| crystal | symmetry | system | method | remark | result |
|---|---|---|---|---|---|
| In2MgO6Si | I4/m, tetragonal | - | DFT (r2SCAN) | doubtful | orientationally averaged effective hole mass (harmonic average) 2.283 m₀ |
| O6Y2ZnZr | P2_1/c, monoclinic | - | DFT-PBEsol | doubtful | orientationally averaged effective hole mass (harmonic average) 1.195 m₀ |
| Mo2S3Se | P3m1 | +3% biaxial strain in the (0001) plane, other dimensions held | LAK | - | orientationally averaged effective hole mass (harmonic average) 0.658 m₀ |
| rutile HfO2 | - | +3% [110] uniaxial strain | DFT-PBE | - | orientationally averaged effective hole mass (harmonic average) 2.244 m₀ |
| Pb2HfTiO6 | Fm-3m | - | DFT-PBEsol | - | orientationally averaged effective hole mass (harmonic average) 0.437 m₀ |
| SiGeP2O | P21 | - | DFT (r2SCAN) | - | orientationally averaged effective hole mass (harmonic average) 0.764 m₀ |
| InKP2S7 | C2, monoclinic | +3% (010) biaxial strain, out-of-plane dimension fixed | DFT-PBEsol | doubtful | orientationally averaged effective hole mass (harmonic average) 1.267 m₀ |
| Zr4S5Se3 | - | sheet, +3.2% biaxial strain in its plane | DFT-PBEsol | - | orientationally averaged effective hole mass (harmonic average) 0.225 m₀; strain energy per atom 20.24 meV/atom; mean normal membrane stress (tension positive) 2.481 N/m |